SrSbS2F (P4/nmm) / r²SCAN+rVV10 / density 4.49 g/cm³
lawsonite (CaAl2Si2O7(OH)2·H2O) (Cmcm) / r2SCAN / density 3.09 g/cm³ [measured: density = 3.101 g/cm³ (lawsonite, 298 K, X-ray diffraction)]
Mn2Fe3Ti(PO4)6 (P1) / r²SCAN+U / density 3.40 g/cm³
La2RhPd3Sn4 (P-4m2) / r2SCAN / density 8.66 g/cm³
InGeF5 (Immm) / r2SCAN (remark: elastically unstable) / density 4.08 g/cm³
Ba2Ti3O8 (C2/m) / r2SCAN / density 4.83 g/cm³ [measured: Ba2Ti3O8 (phase not stated): density = 5.91 g/cm³]
Ba2Pt3AuIn4 (P-4m2) / r2SCAN / density 10.1 g/cm³
YMgRhPd (F-43m) / r2SCAN (remark: elastically unstable) / density 7.39 g/cm³
ScHfFeRu (P4mm) / r2SCAN / density 9.61 g/cm³
Fe3O2F2 (Pmma) / r²SCAN+U / density 4.70 g/cm³
Y3AuGa3Ge2 (P-62m) / r2SCAN / density 7.40 g/cm³
Ba2In4GaSn3 (P-4m2) / r2SCAN (remark: elastically unstable) / density 6.30 g/cm³
SrAg2Te2 (P-3m1) / r²SCAN+rVV10 (remark: elastically unstable) / density 6.43 g/cm³
Dy3Co11B4 (P6/mmm) / r2SCAN / density 9.28 g/cm³
TiTe2 (R-3m) / r²SCAN+rVV10 (remark: elastically unstable) / density 5.52 g/cm³ [measured: TiTe2 (P-3m1): density = 6.28 g/cm³]
Y2CuGe6 (Amm2) / r2SCAN / density 6.42 g/cm³
MnInF5 (Immm) / r²SCAN+U / density 4.05 g/cm³
W2MoS6 (P3m1) / r²SCAN+rVV10 / density 6.49 g/cm³
Ba2AlTeO6 (R-3m) / r2SCAN / density 6.13 g/cm³
Sr2Au4Sn3Sb (P-4m2) / r2SCAN / density 9.40 g/cm³
AgSn2Bi (Cmcm) / r²SCAN+rVV10 / density 9.04 g/cm³
Sr2RhCu3Sn4 (P-4m2) / r2SCAN / density 7.06 g/cm³
AgBiTeSe (P63mc) / r²SCAN+rVV10 / density 7.27 g/cm³
Sr2Pt3AuSb4 (P-4m2) / r2SCAN / density 10 g/cm³
Sr2MnPt3Sb4 (P-4m2) / r2SCAN / density 9.15 g/cm³
AgCuF3 (C2/c) / r2SCAN / density 6.08 g/cm³
Ba4InReO8 (Cmmm) / r2SCAN / density 7.08 g/cm³
Ca2Pt4AuSi3 (P-4m2) / r2SCAN / density 10.4 g/cm³
Ca2Cu4InSn3 (P-4m2) / r2SCAN / density 6.42 g/cm³
Ba4B11O20F (Cmc21) / r2SCAN / density 3.83 g/cm³
NH6AsO4 (I-42d) / r2SCAN / density 2.36 g/cm³ [measured: density = 2.311 g/cm³ (tetragonal)]
BaCu2RhF8 (C2/m) / r2SCAN (remark: elastically unstable) / density 4.99 g/cm³